First-principles data

the elementary step H2O* → OH* + H* on O-covered Ir(111) with 5.8 preadsorbed O atoms per nm² (in-plane cell area 1.03 nm²) was studied in harmonic transition-state theory on rev-vdW-DF2 (remark: this method missed its lab check on clean surfaces' barriers; any barrier to entering the layer is left out), where its log10 of the reactive sticking probability at 300 °C, assuming no blocking by the layer equals -5.0. Within harmonic transition-state theory on r2SCAN+rVV10//rev-vdW-DF2, the reaction Cu(acac)2* → Cu(acac)* + acac* on Al-terminated θ-CuAl2(001) precovered with 1.1 acac per nm² (1.83 nm² cell, acac: acetylacetonate) (remark: the same calculation in rev-vdW-DF2 missed its lab check on clean surfaces' barriers; the barrier may be far too high, as the path may not begin at the reactant's lowest pose; the surface itself rearranges; may be too fast, as any rise to the separated fragments isn't counted) is found to have a log10 of the reactive sticking probability at 300 °C, assuming no blocking by the layer of 0.0. Within harmonic transition-state theory on RPBE//rev-vdW-DF2, the reaction CH3CH(CH3)OH* → CH3CH(CH3)O* + H* on Ru(0001) precovered with 1.9 (EtCp) per nm² (1.59 nm² cell) (remark: any barrier to entering the layer is left out; may be too fast, as any rise to the separated fragments isn't counted) is found to have a log10 of the reactive sticking probability at 300 °C, assuming no blocking by the layer of -11.0. the decomposition of adsorbed Si3H8 to adsorbed SiH3SiHSiH3 and adsorbed H on silicon-terminated C54 TiSi2(111) with 10.3 preadsorbed chlorine atoms per square nanometer (in-plane cell area 1.36 nm²) was studied in harmonic transition-state theory on optB88-vdW//rev-vdW-DF2 (remark: the same calculation in rev-vdW-DF2 missed its lab check on clean surfaces' barriers; the layer has a lower arrangement that the search missed; the surface itself rearranges; counts from the reactant's rearranged layer; the top may be too high, as its layer is in a higher form than the reactant's; may include a further rebuilding of the surface), where its log10 of the reactive sticking probability at 300 °C, assuming no blocking by the layer equals -18.6. the surface reaction *HCl → *Cl + *H on the Mo(110) surface already carrying 5.3 chlorine atoms per nm² (in-plane cell area 1.12 nm²) was studied in harmonic transition-state theory on r2SCAN+rVV10//rev-vdW-DF2 (remark: the same calculation in rev-vdW-DF2 missed its lab check on clean surfaces' barriers; any barrier to entering the layer is left out; the saddle is mainly another motion than the bond's breaking), where its log10 of the reactive sticking probability at 300 °C, assuming no blocking by the layer equals -0.6. Within harmonic transition-state theory on optB88-vdW//rev-vdW-DF2, the reaction SiH3Cl* → SiH2Cl* + H* on Si-terminated tetragonal MoSi2(112) precovered with 16.9 Si per nm² (1.24 nm² cell) (remark: the same calculation in rev-vdW-DF2 missed its lab check on clean surfaces' barriers; the layer has a lower arrangement that the search missed; the surface itself rearranges; counts from the reactant's rearranged layer) is found to have a log10 of the probability of reaction per surface impingement from the gas at 300 °C of -2.1. H abstraction from NH3* forming NH2* and H* on Rh(111) functionalized with 1.9 acac per nm² (1.57 nm² cell, acac: acetylacetonate) was studied in harmonic transition-state theory on r2SCAN+rVV10//rev-vdW-DF2 (remark: the same calculation in rev-vdW-DF2 missed its lab check on clean surfaces' barriers; any barrier to entering the layer is left out; the slab's lower magnetic state isn't used), where its log10 of the reactive sticking probability at 300 °C, assuming no blocking by the layer equals -3.2. Within harmonic transition-state theory on rev-vdW-DF2, the reaction Al(CH3)3* → Al(CH3)2* + CH3* on Al/Ni-terminated NiAl(110) precovered with 8.5 CO per nm² (in-plane cell area 0.94 nm²) (remark: this method missed its lab check on clean surfaces' barriers; the barrier may be far too high, as the top wasn't joined to the reactant; any barrier to entering the layer is left out; no saddle, as the path falls straight to the products) is found to have a log10 of the reactive sticking probability at 300 °C, assuming no blocking by the layer of -6.2.